Computed values

Calculations on C12H28Cl2CuN4O10 [P-1, #2] with r2SCAN+rVV10 yield a ΔE to next VB (same spin) of 1.04 eV and an absolute VBM↑–VBM↓ separation of 0.91 eV.
With r2SCAN+rVV10, we obtain for KAgPuTe3 [Cmcm] a ΔE to next VB (same spin) of 0.00 eV.